Computed values

Compound, Symmetry, Method, Result
PaRhBa2O6, #225, r2SCAN shifted to the HSE06 gap, direct absorption onset at α = 10 μm⁻¹ 4.61 eV; direct absorption coefficient at 589 nm 0.00 per μm; η_max of an ideal 0.5 μm thick solar cell (direct transitions only) 0.1 %
K4PbU3O12, Im-3m, r2SCAN shifted to the HSE06 gap with spin–orbit coupling, direct absorption onset at α = 10 μm⁻¹ 4.10 eV; direct absorption coefficient at 589 nm 0.00 per μm; η_max of an ideal 0.5 μm thick solar cell (direct transitions only) 1.8 %
La2PuN4, Pbam, r2SCAN shifted to the HSE06 gap, direct absorption onset at α = 10 μm⁻¹ 1.72 eV; η_max of an ideal 0.5 μm thick solar cell (direct transitions only) 28.3 %
FePbCs2Cl6, #71, r2SCAN+U+rVV10 shifted to the HSE06 gap, direct absorption onset at α = 10 μm⁻¹ 4.36 eV; direct absorption coefficient at 589 nm 0.00 per μm; η_max of an ideal 0.5 μm thick solar cell (direct transitions only) 0.1 %
NbPa3K4O12, #229, r2SCAN shifted to the HSE06 gap, direct absorption onset at α = 10 μm⁻¹ 5.29 eV; direct absorption coefficient at 589 nm 0.00 per μm; η_max of an ideal 0.5 μm thick solar cell (direct transitions only) 0.0 %
PaCaF6, #225, r2SCAN shifted to the HSE06 gap, direct absorption onset at α = 10 μm⁻¹ 5.61 eV; direct absorption coefficient at 589 nm 0.00 per μm; η_max of an ideal 0.5 μm thick solar cell (direct transitions only) 0.0 %
Fr2LiCeCl6, Fm-3m, r2SCAN+U shifted to the HSE06 gap, direct absorption onset at α = 10 μm⁻¹ 7.82 eV; direct absorption coefficient at 589 nm 0.00 per μm; η_max of an ideal 0.5 μm thick solar cell (direct transitions only) 0.0 %
TcRb2Cl6, #225, r2SCAN+rVV10 shifted to the HSE06 gap, direct absorption onset at α = 10 μm⁻¹ 3.54 eV; direct absorption coefficient at 589 nm 0.00 per μm; η_max of an ideal 0.5 μm thick solar cell (direct transitions only) 0.9 %
Cs2PdF6, Fm-3m, r2SCAN shifted to the HSE06 gap, direct absorption onset at α = 10 μm⁻¹ 6.36 eV; direct absorption coefficient at 589 nm 0.00 per μm; η_max of an ideal 0.5 μm thick solar cell (direct transitions only) 0.0 %
Cu2O4Se, #198, r2SCAN shifted to the HSE06 gap, direct absorption onset at α = 10 μm⁻¹ 3.76 eV; direct absorption coefficient at 589 nm 0.00 per μm; η_max of an ideal 0.5 μm thick solar cell (direct transitions only) 0.7 %
K4H3F, #221, r2SCAN shifted to the HSE06 gap, direct absorption onset at α = 10 μm⁻¹ 5.19 eV; direct absorption coefficient at 589 nm 0.00 per μm; η_max of an ideal 0.5 μm thick solar cell (direct transitions only) 0.0 %
RbBaRhF6, F-43m, r2SCAN shifted to the HSE06 gap, direct absorption onset at α = 10 μm⁻¹ 8.02 eV; direct absorption coefficient at 589 nm 0.00 per μm; η_max of an ideal 0.5 μm thick solar cell (direct transitions only) 0.0 %
Li3GaN2, Ia-3, r2SCAN shifted to the HSE06 gap, direct absorption onset at α = 10 μm⁻¹ 4.40 eV; direct absorption coefficient at 589 nm 0.00 per μm; η_max of an ideal 0.5 μm thick solar cell (direct transitions only) 0.3 %
YbKFr2F6, #225, r2SCAN shifted to the HSE06 gap, direct absorption onset at α = 10 μm⁻¹ 10.26 eV; direct absorption coefficient at 589 nm 0.00 per μm; η_max of an ideal 0.5 μm thick solar cell (direct transitions only) 0.0 %
TaRhSr2O6, #225, r2SCAN shifted to the HSE06 gap, direct absorption onset at α = 10 μm⁻¹ 4.83 eV; direct absorption coefficient at 589 nm 0.00 per μm; η_max of an ideal 0.5 μm thick solar cell (direct transitions only) 0.6 %
Ra2FePaO6, Fm-3m, r2SCAN+U shifted to the HSE06 gap, direct absorption onset at α = 10 μm⁻¹ 4.32 eV; direct absorption coefficient at 589 nm 0.00 per μm; η_max of an ideal 0.5 μm thick solar cell (direct transitions only) 0.6 %
Fr2KAgF6, Fm-3m, r2SCAN shifted to the HSE06 gap, direct absorption onset at α = 10 μm⁻¹ 3.10 eV; direct absorption coefficient at 589 nm 0.00 per μm; η_max of an ideal 0.5 μm thick solar cell (direct transitions only) 1.1 %
AlNaK2H6, #225, r2SCAN shifted to the HSE06 gap, direct absorption onset at α = 10 μm⁻¹ 6.09 eV; direct absorption coefficient at 589 nm 0.00 per μm; η_max of an ideal 0.5 μm thick solar cell (direct transitions only) 0.0 %
antifluorite Na2S, #225, r2SCAN shifted to the HSE06 gap, direct absorption onset at α = 10 μm⁻¹ 4.24 eV; direct absorption coefficient at 589 nm 0.00 per μm; η_max of an ideal 0.5 μm thick solar cell (direct transitions only) 1.1 %
K3Ru2O6, R3, r2SCAN shifted to the HSE06 gap, direct absorption onset at α = 10 μm⁻¹ 1.74 eV; η_max of an ideal 0.5 μm thick solar cell (direct transitions only) 22.7 %
Na3HPo, #221, r2SCAN shifted to the HSE06 gap, direct absorption onset at α = 10 μm⁻¹ 3.18 eV; direct absorption coefficient at 589 nm 0.00 per μm; η_max of an ideal 0.5 μm thick solar cell (direct transitions only) 4.6 %
Np3CaCs4O12, #229, r2SCAN shifted to the HSE06 gap, direct absorption onset at α = 10 μm⁻¹ 3.93 eV; direct absorption coefficient at 589 nm 0.00 per μm; η_max of an ideal 0.5 μm thick solar cell (direct transitions only) 0.5 %
RhAgRb2F6, #225, r2SCAN shifted to the HSE06 gap, direct absorption onset at α = 10 μm⁻¹ 4.66 eV; direct absorption coefficient at 589 nm 0.00 per μm; η_max of an ideal 0.5 μm thick solar cell (direct transitions only) 0.0 %
Cr2Mn3Ge3O12, #230, r2SCAN+U shifted to the HSE06 gap, direct absorption onset at α = 10 μm⁻¹ 4.83 eV; direct absorption coefficient at 589 nm 0.00 per μm; η_max of an ideal 0.5 μm thick solar cell (direct transitions only) 0.0 %